DFT results

compound	case	method	remark	solute segregation energy with respect to its preferred site in bulk NiAl (negative = favourable) [eV]
interstitial C at the asymmetric 52.2° grain boundary (3 -4 0)/(2 -11 10) (Σ75) in CsCl-type NiAl	site ranked 35 of 108 from the most stable by a learned potential, 0.81 solute atoms per nm²	DFT (r2SCAN)	not checked against measurements; may depend on the cell's size	-1.22